PBEsol predicts that aluminum sulfide (Cm, monoclinic) (remark: doubtful: it relaxed to a cell whose proportions differ from the given one's by over 8%) has a V/N of 21 A^3/atom.
r2SCAN gives Nb2CP MAX phase a V/N of 14 A^3/atom.
r2SCAN predicts that Fe8CoRhPt2 (C2/m) has a V/N of 13 A^3/atom.
r2SCAN gives Nb1 Pt2 W1 (C2/m, monoclinic) a V/N of 16 A^3/atom.
N12 predicts that As1 P1 Pd6 Pt2 (Cm, monoclinic) has a V/N of 15 A^3/atom.
r2SCAN+D3(BJ)-ATM predicts that Ga4 In2 S3 Te3 (Cm, monoclinic) has a V/N of 27 A^3/atom.
PBEsol predicts that Ag1 Cu1 Ni4 (P-1, triclinic) has a V/N of 12 A^3/atom.
PET-OMat-S (machine-learned potential) gives In1 O4 W1 (P-3m1, trigonal) a V/N of 19 A^3/atom.
PBEsol gives Ag1 Cu1 S4 Sn1 Zn1 (I-4, tetragonal) a V/N of 21 A^3/atom.
SevenNet-0 (machine-learned potential) gives Ce1 Ge2 Rh2 (I4/mmm, tetragonal) a V/N of 18 A^3/atom.
r2SCAN gives Ag1 Pt1 (P-3m1, trigonal) a V/N of 16 A^3/atom.
MACE-MPA-0 (machine-learned potential) predicts that Zn4Al (R-3m) has a V/N of 15 A^3/atom.